Computed values

HfZrO4 [Pc], Fe on Hf's site, polar orthorhombic phase, Hf and Zr in alternate (001) planes, charge +2, spin 2, about C1 symmetry, nucleus: O with 1 Fe at 1.87 Å, 1 Hf at 2.14 Å and 2 Zr at 2.16 to 2.35 Å, 1.87 Å from the atom with the most spin
functional: HSE
remark: a lower, rearranged state exists; the ground state is unsure
¹⁷O isotropic hyperfine coupling constant: -0.24 MHz
¹⁷O dipolar hyperfine coupling T (A∥ = a_iso + 2T): 3.77 MHz
e²qQ/h for ¹⁷O: -5.27 MHz
EFG asymmetry parameter η: 0.30
∫(ρ↑ − ρ↓) dV over the atom's Voronoi cell: -0.060 electrons
spin-up minus spin-down s occupation in the atom's PAW sphere: -0.001 electrons

gas-phase reaction Ir(C5Me5)(chd) → Ir(C5Me5) + chd, chd: 1,3-cyclohexadiene
functional: r2SCAN-D4//PBE0-D3(BJ)
remark: not checked against measurements
bond strength as the dissociation enthalpy at T = 298 K: 439.0 kJ/mol

a-Si3N4 surface bearing 4.3 NH2 groups and 4.3 NH groups per nm², tetrakis(dimethylamido)zirconium adsorbed, 1.16 nm² periodic slab model
functional: optB88-vdW//r2SCAN+rVV10
remark: not checked against measurements; one patch of a glass that a learned potential made; the slab has a lower form
E_ads of the molecule (negative = bound): -1.33 eV

cleavage of fluorine from surface-bound AlHF2, with AlHF and F both staying adsorbed, on RuAl(100) terminated by aluminum
functional: r2SCAN+rVV10//rev-vdW-DF2
remark: the same calculation in rev-vdW-DF2 missed its lab check
forward barrier E_a,fwd, referenced to the adsorbed reactant: 1.21 eV
transition-state level on the energy profile, with the gas-phase reactant as zero: -1.53 eV